DFT results

When HgZnSe2 (space group P3m1, no. 156) is calculated with PBE, the mean atomic volume is 27 A^3/atom.
When zinc-blende indium(III) antimonide (space group F-43m, no. 216) ((001) in-plane biaxial strain of -1.5%) is calculated with PBEsol, the lowest zone-center optical phonon frequency (negative if imaginary) is 177.8 cm-1.